First-principles data

[PBEsol] tetragonal CsKCuBrCl₆ (space group P4/nmm, no. 129): ΔE_f = -1.06 eV per atom
[rVV10] monoclinic VPtSe₂Te₂ (space group Cm, no. 8), parallel spin configuration: unit cell dimension a = 13.54 Å, cell length b = 3.805 Å, c-axis length = 6.332 Å, mass density = 7.550 g/cm^3, mean nearest-neighbour distance = 2.555 Å
[PET-OMat-S (machine-learned potential)] tetragonal Hf₈Ru₃Au (space group P4/mmm, no. 123): ΔE_f = -0.46 eV per atom
[AM05] rhombohedral Pb₃ZnSnS₅ (space group R3m, no. 160): calculated bandgap = 0.00 eV
[HSE06] NaSrSb (space group P63/mmc), -0.5% uniaxial strain along [1-100]: volume per atom = 31.8 Å³/atom
[PBEsol] Sr2UCoO6 (space group Fm-3m) (remark: doubtful): net spin moment = 0.30 μ_B/atom
[PET-MAD-S 1.6 (machine-learned potential)] monoclinic CaSrO₄ (space group C2/m, no. 12), under 12 GPa pressure: volume per atom = 11.7 Å³/atom
[SCAN+rVV10] triclinic C₉H₁₁ClN₂O (space group P1̄, no. 2), under 2 GPa pressure (remark: doubtful): CBM effective mass = 4.87 mₑ
[Stillinger-Weber (force field)] monoclinic Cd₄S₃Te (space group Pm, no. 6): bulk modulus = 56 GPa
[r2SCAN] monoclinic Hf₄VMoN₄ (space group Cm, no. 8): mass density = 11.98 g/cm^3, mean nearest-neighbour distance = 2.119 Å, unit cell dimension a = 9.895 Å, cell length b = 4.539 Å, c-axis length = 6.218 Å, ∠(a, c) of the conventional cell = 114.5 degrees
[rev-vdW-DF2] monoclinic BaVI₄ (space group P2/m, no. 10), parallel spin configuration: unit cell dimension a = 6.760 Å, cell length b = 4.379 Å, c-axis length = 8.092 Å, mass density = 4.830 g/cm^3, mean nearest-neighbour distance = 2.975 Å
[r2SCAN] monoclinic Sn₃GeTe₄ (space group P2/c, no. 13), -3% [001] uniaxial strain: distance from Sn to its farthest first-shell neighbor = 3.383 Å, strain averaged over the two transverse directions = 0.822 %
[LDA] rhombohedral AsGaSe₂Te (space group R3m, no. 160), under 8 GPa pressure: calculated bandgap = 0.00 eV
[LDA] VWS4 (space group C2/m): DOS near E_F (about ±0.4 eV) = 0.528 states/eV per atom
[r2SCAN] KLiNb2S6 (space group R3), +2% biaxial strain in the (10-10) plane: c-axis length = 23.70 Å, mass density = 2.632 g/cm^3, mean nearest-neighbour distance = 2.450 Å, minimum first-shell coordination distance d_min of K = 3.289 Å, distance from K to its farthest first-shell neighbor = 3.326 Å, out-of-plane strain ε_⊥ for the (101̄0) orientation = -0.759 %
[MACE-MPA-0 (machine-learned potential)] hexagonal CaAs (space group P6̄2m, no. 189), ε = +1% along [0001], all other strain components zero: ΔE vs. the undeformed cell = 0.794 meV per atom, uniaxial tensile stress (negative in compression) = 0.941 GPa
[MN12-SX] monoclinic Al₂TeS₄ (space group C2/m, no. 12), cell parameters taken from In₂TeS₄: calculated bandgap = 2.26 eV
[PBEsol] tetragonal SrLa₄Mg (space group P4/mmm, no. 123): lowest optical phonon frequency at Γ (imaginary shown as negative) = 39.31 cm⁻¹
[r2SCAN] C6H2Cl2O4 (space group P21/c), -1% biaxial strain in the (001) plane: calculated bandgap = 1.20 eV
[AM05] LaFe2Ge (space group P63/mmc): net spin moment = 0.62 μ_B/atom
[PET-OMat-S (machine-learned potential)] AgCo3Al4 (space group P4/mmm) (remark: without LO-TO splitting): top zone-centre optical mode = 377 cm⁻¹
[PBEsol] orthorhombic Nb₂TaVGe₂ (space group Immm, no. 71) (remark: without LO-TO splitting): top zone-centre optical mode = 320 cm⁻¹
[LDA] HfV2SnS8 (space group P2/m): net spin moment = 0.14 μ_B/atom
[optB88-vdW] Hf3PtSe7Te (space group P3m1) (remark: doubtful: the gap is so narrow that the bands may be crossed or inverted): calculated lowest direct band-gap energy E_dir = 0.877 eV
[PBEsol] MgZnO2 (space group I-42d), -0.75% biaxial strain in the (001) plane (remark: doubtful): harmonic average of the effective mass of holes over crystal directions = 0.882 mₑ
[SevenNet-l3i5 (machine-learned potential)] orthorhombic BaScCuSe₃ (space group Cmcm, no. 63), -3% [100] uniaxial strain: ΔE vs. the undeformed cell = 5.282 meV per atom, uniaxial tensile stress (negative in compression) = -2.295 GPa
[MACE-MPA-0 (machine-learned potential)] TaIrCo2 (space group Amm2): bulk modulus = 272 GPa
[DD-PBE0] orthorhombic iodine: calculated bandgap = 1.45 eV [lab value: band gap 1.25 eV (bulk crystalline iodine)]
[r2SCAN] monoclinic BaSb₃ (space group P2₁/c, no. 14), biaxial ε_∥ = -2.4%, (001) plane: volume per atom = 36.4 Å³/atom
[PET-OMat-S (machine-learned potential)] CoNi5Al2 (space group I4/mmm): shear modulus (VRH average) = 77.57 GPa, E_Hill = 203.4 GPa, elastic stiffness c11 = 320.4 GPa, elastic stiffness c12 = 61.48 GPa, elastic stiffness c13 = 151.6 GPa, elastic stiffness c33 = 246.6 GPa
[r2SCAN] monoclinic KScSiSe₂S₂ (space group P2₁, no. 4), cell parameters taken from KYSiSe₂S₂ (remark: doubtful): CBM effective mass = 2.03 mₑ
[PBEsol] monoclinic Ba₂LaNbO₆ (space group C2/m, no. 12), -3% [010] uniaxial strain: calculated lowest direct band-gap energy E_dir = 3.241 eV